Simulation summary

formula & space group & case & functional & remark & formation energy [eV] \\
\hline
Ga4AsSb3 & P-4m2 & neutral Sb antisite on the Ga site (SbGa) (next to 2 As and 2 Sb), 32 atoms per supercell, pure elements as reference & HSE06 & doubtful: it includes the strain energy of another functional's geometry & 2.3 \\
VIrO5 & C2/c & neutral missing vanadium atom (Va_V), 28 atoms per supercell, pure elements as reference & PBEsol & - & 10.2 \\
infinite-layer CaCuO2 & - & neutral Li in an interstitial position (Li_i), 32 atoms per supercell, pure elements as reference & r2SCAN & - & 0.3 \\
SrCo3B2 & P6/mmm & neutral missing Co atom (VCo), 36 atoms per supercell, pure elements as reference & r2SCAN & - & 2.0 \\